First-principles data

With revTPSS, we obtain for the (100) surface of CsCNS (space group Pnma) (11.9 Å film) an ionization potential of 5.58 eV.

Calculations on the LaTiSi$_2$(110) surface (space group Pmn2$_1$) (d$_{slab}$ = 10.1 Å) with DFT (PBEsol) yield a mean distance to the nearest neighbour of 2.574 Å, a distance between the film's outermost nuclei of 9.194 Å and a shortest distance between two atoms of 2.383 Å.

Calculations on Th$_2$Al (space group I4/mcm) with DFT-LDA yield a density of states within about 0.2 eV of the Fermi level of 1.005 states/eV per atom.

Calculations on Bi$_3$SbTe$_6$ (space group Pm) with r2SCAN+D3(BJ) yield a lattice constant a of 7.565 Å, a lattice constant b of 4.363 Å, a lattice constant c of 10.74 Å, a density of 7.294 g/cm³, a mean distance to the nearest neighbour of 3.059 Å and a β of the conventional cell of 103.5 °.

With PBE+D3(BJ), we obtain for a sheet of SnPt3S2Se6 (space group P2/m) (2 layers) a mean distance to the nearest neighbour of 2.482 Å, a height between the outermost atoms of 8.476 Å and a mean spacing of the layers of 5.295 Å.

Calculations on Zn$_2$CdSb$_2$P$_4$ (space group P$\bar{4}$2m) with RPBE yield a volume of 25.8 Å³ per atom.

Calculations on the monoclinic GaAlO$_3$(100) surface (d$_{slab}$ = 17.7 Å) with DFT (PBEsol) yield a surface energy of 0.56 J/m².

With DFT (PBEsol), we obtain for TiMoS$_4$ (space group Cm) a density of states within about 0.4 eV of the Fermi level of 0.292 states/eV per atom.

Calculations on the TiVSi$_4$(010) surface (space group Amm2) (d$_{slab}$ = 3.5 Å) with revPBE yield a surface energy of 1.96 J/m².

Calculations on the Ga$_\text{Sn}$ defect in AuCuSnBi (space group P3m1) (1 of 9 replaced) with DFT (PBE) yield a lattice constant a of 4.427 Å, a lattice constant c of 5.366 Å, a mean distance from the doped site to its 6 nearest neighbours of 2.782 Å and a change in volume per atom of -0.763 %.

Calculations on Pb2HfTiO6 (space group Cm) with DFT (PBE) yield a lattice constant a of 8.041 Å, a lattice constant b of 8.041 Å and a lattice constant c of 4.297 Å.

With r2SCAN+D4+SOC, we obtain for the Ba$_2$SrSi$_6$(010) surface (space group C2/m) (d$_{slab}$ = 8.0 Å) a density of states within about 0.2 eV of the Fermi level of 0.288 states/eV per atom.

Calculations on the (100) surface of LaAuSb2 (space group P4/nmm) (4.4 Å film) with DFT (PBEsol) (remark: doubtful) yield a density of states within about 0.2 eV of the Fermi level of 0.405 states/eV per atom.

With optB86b-vdW, we obtain for the TiNiGeV(100) surface (space group Pmn2$_1$) (d$_{slab}$ = 8.4 Å) a density of states within about 0.2 eV of the Fermi level of 1.036 states/eV per atom, a spin polarisation near the Fermi level of 3.38 % and a largest spin moment on one atom of 1.165 μB.

Calculations on HfWN$_2$ (space group P$\bar{6}$m2) with DFT (PBE) yield an elastic constant C13 of 190.3 GPa, an elastic constant C33 of 416.2 GPa, an elastic constant C44 of 144.9 GPa, a Poisson's ratio (Hill average) of 0.277, a longitudinal speed of sound in a polycrystal of 5.796 km/s and a transverse speed of sound in a polycrystal of 3.220 km/s.

With DFT (PBEsol), we obtain for a neutral C interstitial in CaCH2O3Cl (space group C2/m) (32-atom cell, from the pure elements) a defect formation energy of 4.32 eV.